DFT results

Ca on Al's site next to Mg on Al's site in wurtzite AlN (P63mc) (charge +1, spin 3/2, about Cs symmetry, nucleus: Al with 4 N at 1.86 to 1.90 Å, 5.24 Å from the atom with the most spin, mean of 2 alike) was studied in PBEsol on HSE06 geometries (remark: a state with opposed spins is lower; the ground state is unsure; the isotropic part lacks core polarization), where its isotropic ²⁷Al hyperfine coupling a equals -5.95 MHz and its axial ²⁷Al hyperfine coupling b (A∥ = a + 2b) equals 0.17 MHz.
Within r2SCAN on HSE06 geometries, the vacancy-Hf pair (VAl–HfAl) in α-aluminium oxide (charge +2, spin 2, about C1 symmetry, nucleus: Al with 6 O at 1.82 to 1.95 Å, 1.95 Å from the atom with the most spin, mean of 2 alike) (remark: the ground state is unsure; the isotropic part lacks core polarization) is found to have an isotropic ²⁷Al hyperfine coupling a of -8.51 MHz and an axial ²⁷Al hyperfine coupling b (A∥ = a + 2b) of -0.30 MHz.